Task: estimate the GGA-PBEsol result for a neutral N vacancy (V(N)) in Zn4P6N12Se in I-43m (46-atom supercell).
Answer: calculated gap between filled and empty levels 0.463 eV